Computed values

PET-OMAD-S (machine-learned potential) predicts that Pt8PdCu2 (C2/m) has a formation energy of -0.1 eV/atom.